Mg2ZrSnO6 (P4/mmm) by PBE => lowest zone-center optical phonon frequency (negative if imaginary) -297.4 cm⁻¹